BaSr2(PO4)2 (No. 166)
functional: AFQMC on cohesion (with the RPA's size correction)
auxiliary-field QMC cohesive energy E_coh: 5.80 eV/atom
correlation fraction of the cohesive energy (E_coh^corr/E_coh): 34 %

Cr23C6-type Co20Al3B6
functional: DFT-r2SCAN
volumetric mass density: 7.83 g/cm^3
ΔE vs. competing phases: 34 meV per atom
cohesive energy: 5.11 eV/atom
density of states at the Fermi level: 0.86 per eV per atom

Fe3Al3Ge2 (No. 2)
functional: DFT-r2SCAN
maximum magnetic moment on an individual atom: 1.94 μ_B
Js: 0.00 T
Fermi-level spin polarization magnitude: 0.00 %

Hf2Zn(001) slab (No. 139)
functional: DFT-r2SCAN
surface formation energy: 1.77 J/m²

half-Heusler ScPdBi (No. 216)
functional: DFT-r2SCAN
volumetric mass density: 8.84 g/cm^3
ΔE vs. competing phases: -143 meV per atom
cohesive energy: 4.38 eV/atom

KCu4P2 (No. 166), spin-paired calculation
functional: DFT-r2SCAN
B0: 71 GPa

Ca3PCl3 (No. 221)
functional: DFT-HSE06
calculated lowest direct bandgap: 2.75 eV

Cu3Ru4O12 (No. 204)
functional: DFT-r2SCAN
magnetic moment per atom: 0.37 μ_B/atom

WAl6Ge (No. 149)
functional: DFT-r2SCAN
magnetic moment per atom: 0.00 μ_B/atom

ordered Mg0.5Hg0.5S (No. 31)
functional: AMSET (on r2SCAN's bands)
electron mobility in the cell: 97.0 cm²/(V s)
hole drift mobility in the PV cell: 11.9 cm²/(V s)

Fe2Ir(103) slab (No. 139)
functional: DFT-r2SCAN
electron work function: 4.98 eV

La2Au17 (R-3m)
functional: DFT-r2SCAN
B0: 129 GPa